DFT results

compound & space group & case & theory & remark & result \\
\hline
MgO & Fm-3m & vacancy of Mg next to a vacancy of Mg, charge -2, spin 1, about D2h symmetry, nucleus: Mg with 6 O at 2.04 to 2.16 Å, 2.11 Å from the atom with the most spin, mean of 4 alike & hybrid DFT (HSE06) & - & quadrupole coupling eQVzz/h of ²⁵Mg 5.10 MHz; field-gradient asymmetry η 0.04; net spin on the atom (in its Voronoi cell) -0.004 electrons; net s spin on the atom (in its PAW sphere) -0.001 electrons; net p spin on the atom (in its PAW sphere) -0.001 electrons \\
α-quartz SiO$_2$ & No. 154 & complex formed by an As substitutional on Si and a Mg substitutional on Si ($\mathrm{As_{Si}}$–$\mathrm{Mg_{Si}}$), charge 0, spin 1/2, about C1 symmetry, nucleus: Mg with 4 O at 1.81 to 1.92 Å, part of the defect, 1.9 Å from the atom with the most spin & PBEsol on HSE06 geometries & HSE06, which gave the structure, may spread the hole too far & quadrupole coupling eQVzz/h of ²⁵Mg -16.8 MHz; net spin on the atom (in its Voronoi cell) -0.005 electrons \\
indium gallium zinc oxide (InGaZnO$_4$) & No. 10 & complex formed by a Mg substitutional on Zn and a Zn antisite on the Ga site ($\mathrm{Mg_{Zn}}$–$\mathrm{Zn_{Ga}}$), Ga and Zn ordered in rows, charge 0, spin 1/2, about C1 symmetry, nucleus: Mg with 5 O at 1.96 to 2.10 Å, part of the defect, 2.04 Å from the atom with the most spin & DD-PBE0 on HSE06 geometries & - & quadrupole coupling eQVzz/h of ²⁵Mg 8.88 MHz; net spin on the atom (in its Voronoi cell) -0.006 electrons \\
rutile SnO$_2$ & - & Mg substitutional on Sn ($\mathrm{Mg_{Sn}}$), charge -1, spin 1/2, about Cs symmetry, nucleus: Mg with 6 O at 2.02 to 2.20 Å, part of the defect, 2.2 Å from the atom with the most spin & hybrid DFT (HSE06) & - & quadrupole coupling eQVzz/h of ²⁵Mg 4.92 MHz; field-gradient asymmetry η 0.06; net spin on the atom (in its Voronoi cell) -0.004 electrons; net s spin on the atom (in its PAW sphere) -0.001 electrons; net p spin on the atom (in its PAW sphere) -0.001 electrons; net d spin on the atom (in its PAW sphere) -0.001 electrons \\
α-Al2O3 & R-3c & Mg on Al's site next to interstitial H, charge -1, spin 1/2, about C3 symmetry, nucleus: Mg with 1 H at 1.90 Å and 6 O at 1.99 to 2.07 Å, part of the defect, 1.9 Å from the atom with the most spin & hybrid DFT (HSE06) & this charge is never the stable one & quadrupole coupling eQVzz/h of ²⁵Mg 0.37 MHz; net spin on the atom (in its Voronoi cell) 0.006 electrons; net s spin on the atom (in its PAW sphere) -0.001 electrons; net p spin on the atom (in its PAW sphere) 0.002 electrons; net d spin on the atom (in its PAW sphere) 0.004 electrons \\
beta-Si3N4 & P63/m & Mg on Si's site, charge -1, spin 1/2, about Cs symmetry, nucleus: Mg with 4 N at 1.93 to 2.01 Å, part of the defect, 2.01 Å from the atom with the most spin & PBEsol on HSE06 geometries & - & quadrupole coupling eQVzz/h of ²⁵Mg 7.14 MHz; net spin on the atom (in its Voronoi cell) -0.001 electrons \\